DFT results

HSE06 + one-dimensional multiphonon theory gives a phosphorus-on-gallium substitution in zincblende gallium arsenide (F-43m) (μ$_{tot}$(q = +1) = 1 μB, μ$_{tot}$(q = 0) = 0 μB, q = 0 in a metastable atomic configuration) (remark: the same atoms are lower as another defect; other routes probably dominate; such values missed their lab check badly, and real capture can be far faster) a direct multiphonon capture cross-section at 300 K (electron capture at charge +1) of 9.6e-15 cm², a direct multiphonon capture cross-section at 150 K (electron capture at charge +1) of 3.2e-15 cm², a direct multiphonon capture cross-section at 450 K (electron capture at charge +1) of 1.5e-14 cm², a direct multiphonon capture coefficient at 300 K (electron capture at charge +1) of 4.5e-07 cm³/s and an activation energy of the capture cross-section near 300 K (electron capture at charge +1) of 0.04 eV.
r²SCAN + one-dimensional multiphonon theory with HSE06 coupling gives a germanium interstitial defect in diamond cubic silicon (Fd-3m) (μ$_{tot}$(q = +1) = 1 μB, μ$_{tot}$(q = 0) = 0 μB, q = +1 in a metastable atomic configuration) (remark: one charge is never the lowest (negative U); one vibration describes it poorly; such values missed their lab check badly, and real capture can be far faster) a direct multiphonon capture cross-section at 300 K (hole capture at charge 0) of 1e-14 cm².
HSE06 + one-dimensional multiphonon theory gives a boron interstitial defect in monoclinic hafnium oxide (P2$_{1}$/c) (μ$_{tot}$(q = +2) = 1 μB, μ$_{tot}$(q = +1) = 0 μB, q = +1 in a metastable atomic configuration) (remark: one charge is never the lowest (negative U); other routes probably dominate; near or past the s-wave limit, so it only shows fast capture; such values missed their lab check badly, and real capture can be far faster) a direct multiphonon capture cross-section at 300 K (electron capture at charge +2) of 8e-15 cm², a direct multiphonon capture cross-section at 150 K (electron capture at charge +2) of 8e-15 cm², a direct multiphonon capture cross-section at 450 K (electron capture at charge +2) of 9.3e-15 cm², a direct multiphonon capture coefficient at 300 K (electron capture at charge +2) of 7.5e-08 cm³/s and an activation energy of the capture cross-section near 300 K (electron capture at charge +2) of 0.01 eV.
HISS + one-dimensional multiphonon theory with HSE06 coupling gives a nitrogen antisite on the gallium site in wurtzite gallium nitride (μ$_{tot}$(q = 0) = 0 μB, μ$_{tot}$(q = -1) = 1 μB, q = 0 in a metastable atomic configuration) (remark: such values missed their lab check badly, and real capture can be far faster) a direct multiphonon capture cross-section at 300 K (electron capture at charge 0) of 5.2e-18 cm².